With HSE06, we obtain for Be incorporated on the In sublattice (Be_{In}) in bixbyite In2O3 in Ia-3, #206 (charge +1, spin 1, on the In site with 6 O at a mean 2.19 Å, about C1 symmetry, nucleus: In with 6 O at 2.11 to 2.20 Å, 2.17 Å from the atom with the most spin) (remark: a lower, rearranged state exists; the isotropic part lacks core polarization) an indium-115 isotropic HFC constant of -60.0 MHz and an axial hyperfine parameter b for indium-115 (with A∥ = a + 2b) of -1.78 MHz.